elemental bismuth-I, Sb_Bi defect, 12.5% Sb substitution; DFT-r2SCAN (remark: doubtful: differences from other cells or methods may come from unequal k-meshes, smearings or other settings); length of lattice vector c: 12.38 Å